Calculated properties

At the TM level, LaPtAuAl5(100) in Imm2 (8.3 Å slab) (remark: doubtful: it includes the strain energy of another functional's geometry) shows a specific surface energy of 1.5 J m-2.
According to CHGNet 0.3.0 (machine-learned potential), Nb2VAu(110) in P4/mmm (9.1 Å slab) has a specific surface energy of 1.3 J m-2.
At the GGA-PBEsol level, the (010) surface of InAl2AsSb2 in Imm2 (12.9 Å film) shows a specific surface energy of 0.6 J m-2.
According to r2SCAN+rVV10, the (100) surface of SrCrMn2F8 in Cmmm (7.0 Å film) (remark: not the ground state) has a specific surface energy of 0.5 J m-2.
According to HSE, CaIrGa4(001) in Pmma (6.9 Å slab) (remark: doubtful: it includes the strain energy of another functional's geometry) has a specific surface energy of 1.1 J m-2.
At the HSE level, MoNiP(001) in Pnma (10.4 Å slab) (remark: doubtful: it includes the strain energy of another functional's geometry) shows a specific surface energy of 2.1 J m-2.
According to r2SCAN+D3(BJ)-ATM, NaTaN2(110) in I-42d (15.0 Å slab) has a specific surface energy of 2.1 J m-2.
At the GGA-PBEsol level, the (100) surface of NbRuNiAl in I-4m2 (6.0 Å film) shows a specific surface energy of 2.5 J m-2.
At the DFT-LDA level, the (010) surface of BaPtAuBiSb in P21/m (9.6 Å film) (remark: doubtful: it includes the strain energy of another functional's geometry) shows a specific surface energy of 0.8 J m-2.
According to AM05, TaRh2Ni(100) in I4/mmm (7.7 Å slab) has a specific surface energy of 2.9 J m-2.
According to vdW-DF3-opt1, MgY2GeO6(11-20) in R-3 (10.8 Å slab) (remark: doubtful: it includes the strain energy of another functional's geometry) has a specific surface energy of 1.4 J m-2.
At the DFT-LDA level, BeZnSe2(010) in Pmn21 (7.6 Å slab) (remark: doubtful: it includes the strain energy of another functional's geometry) shows a specific surface energy of 0.6 J m-2.